{"compound": "bond scission in Ta(NH)Cl* to give TaCl* and NH* on the N-terminated ε-TaN(10-11) slab", "method": "rev-vdW-DF2", "remark": "this method missed its lab check; the saddle has no imaginary mode on a rigid slab", "transition-state energy relative to the adsorbed reactant [eV]": 0.78}
{"compound": "Zn-Si co-doped wurtzite Al₀.₆₇Sc₀.₃₃N with 4.17% Zn and 4.17% Si on the cation sites", "system": "fully relaxed, single Al₂₈Sc₁₆Si₂Zn₂N₄₈ SQS, single domain", "method": "HSE06", "remark": "not checked against measurements", "elastic constant C11 [GPa]": 308, "elastic constant C12 [GPa]": 146, "elastic constant C13 [GPa]": 133, "elastic constant C33 [GPa]": 209, "elastic constant C44 [GPa]": 99}
{"compound": "the gas-phase dissociative electron attachment e⁻ + SiFBr → SiF + Br⁻", "method": "B2GP-PLYP-D3(BJ)//ωB97X-D3(BJ)", "remark": "not checked against measurements", "minimum energy thermochemically required for the reaction at 0 K [eV]": 0.63}
{"compound": "amorphous silicon oxycarbide with 9% C and no H (modelled as Si42C10O64)", "system": "reaction Si-C + H2 → Si-H + H-C of one molecule with one Si-C bond, at one 2.05 Å bond picked for a low transition state, with the attacked Si bonded to 2 O and 2 C, and the leaving C to 4 Si at angles of 100°, 101° and 113° to the bond, before the molecule comes", "method": "r²SCAN+rVV10", "remark": "the glass is a bond-switching model", "Bader effective charge of the Si being attacked [e]": 2.95, "net Bader charge on the departing C [e]": -2.66}
{"compound": "amorphous InGaZnO₄", "system": "O atom (bonded to 1 In, 1 Ga and 2 Zn; 2.90 Å from the defect) (the higher in shift of 2 such) at interstitial H (charge -1; as H on metal; nearest metals Zn at 1.7 Å, Zn at 1.7 Å, Zn at 2.6 Å, Zn at 2.8 Å and Zn at 3.3 Å)", "method": "r2SCAN", "remark": "not checked against measurements; a learned potential made the glass; usually not the lowest form at this charge; includes a lasting rearrangement of the glass; without the cell's charged background, about 0.2 eV higher per unit of positive charge; with the core hole its sign may differ", "O 1s BE shift (initial state only) vs. mean O BE of the defect-free film [eV]": 0.36, "initial-state O 1s core-level binding energy shift relative to the same atom in the defect-free structure [eV]": 0.02}
{"compound": "Hf1 O4 Zr1", "space_group": "Pc, no. 7", "system": "interstitial nitrogen, polar o-phase, (001) planes stacked Hf/Zr/Hf/Zr, q = 0, spin state S = 1/2, local symmetry ~C1", "method": "DD-PBE0 on HSE06 geometries", "total hafnium spin population [electrons]": 0.01, "total nitrogen spin population [electrons]": 0.69, "total oxygen spin population [electrons]": 0.30, "total zirconium spin population [electrons]": 0.00}
{"compound": "Mo growth on Mo(111) by thermal ALD, half-cycle A: MoO₂Cl₂, half-cycle B: NH₃", "system": "doses: 10 Pa for 2 s then 100 Pa for 10 s, with 5 s purges", "method": "a mean-field microkinetic model on r²SCAN+rVV10//rev-vdW-DF2 (worse than guessing on published processes)", "remark": "this model missed its lab check; saturation is unsure, as dense layers rebuild the surface; no growth of Mo, with solid MoN favoured; that may be false, as this functional puts deposition too far uphill", "net Mo GPC at 100 °C [atoms/nm²]": 0.00, "net Mo GPC at 200 °C [atoms/nm²]": 0.00}
{"compound": "bare Ru(0001) slab", "system": "Ru atom (in C9H9O3Ru; bonded to 7 C) of the adsorbed product of the step Ru(dmbd)(CO)3 → C9H9O3Ru* + H* (Ru(dmbd)(CO)3 dissociates at a C-H bond of one of the diene's methyls; dmbd = 2,3-dimethylbutadiene), 0.99 nm⁻² coverage", "method": "RPBE ΔSCF on r²SCAN+rVV10 geometries", "remark": "not checked against measurements; the product may have lower forms; a charge-transfer final state, so the main line may lie higher; less sure for a transition metal in a compound", "core-level Ru 3d5/2 binding-energy shift (relative to Ru bonded to 7 C in gaseous Ru(dmbd)(CO)3, after adding the adsorbate-free surface's work function) [eV]": -1.19}
{"compound": "gas-phase DI channel e⁻ + SnO(OH) → 2e⁻ + Sn(OH)⁺ + O", "method": "PBE0-D3(BJ)//ωB97X-D3(BJ)", "remark": "not checked against measurements", "minimum energy thermochemically required for the reaction at 0 K [eV]": 10.25}
{"compound": "Si0.5Ge0.5(100), with OH on each dimer's Si and H on its Ge, on alternate sides of the row", "system": "etch step (*Ge)(*GeH)(*Si)Si(OH) + H2O(g) + H2O(g) → (*Ge)(*GeH)Si(OH)2 + *SiH + H2O(g) (H2O breaking the Si-Si back bond, with a second H2O as the proton's relay), at the Si that starts bonded to O at 1.66, Si at 2.36, Ge at 2.40 and Ge at 2.47 Å, whose 2.36 Å bond breaks, 1.22 nm² cell", "method": "r²SCAN+rVV10", "remark": "not checked against measurements; one random arrangement of the alloy", "combined adsorption energy E_ads of both molecules in the pre-reaction complex (negative if favourable) [eV]": -1.37, "ΔE_rxn with reactants and products at infinite separation [eV]": -0.59, "ΔE on going from isolated reactants to isolated products at the preferred site among those tested [eV]": -0.70, "ΔE (separated reactants → adsorbed products) [eV]": -1.13, "desorption energy of the gas-phase product [eV]": 0.54}
{"compound": "gas-phase reaction Si(iPr)4 → SiH(iPr)3 + propene", "method": "CCSD(T)//PBE0-D3(BJ)", "remark": "not checked against measurements", "reaction enthalpy change, ΔH_rxn (298 K) [kJ mol⁻¹]": 102.2}
{"compound": "the reaction SiCl* → Cl* + Si* on Si-terminated PtSi(011) (axes b < a < c)", "method": "RPBE//rev-vdW-DF2", "remark": "not checked against measurements", "reaction energy with each species adsorbed separately [eV]": -0.34}